rSCAN run on InSeF (C2/m) (remark: doubtful: it includes the strain energy of another functional's geometry) finished: ΔE_f = -1.59 eV atom⁻¹
optB88-vdW run on WMoSe4 (Cm) finished: lowest zone-center optical phonon frequency (negative if imaginary) = 98.42 cm-1
LDA run on PbSnSe₂ (lead tin selenide) (P4/mmm), +1.6% biaxial strain parallel to (001) finished: volume = 27.3 A^3/atom
r2SCAN+SOC run on NaZnSeH (R3̄m) finished: calculated E_g^dir = 2.711 eV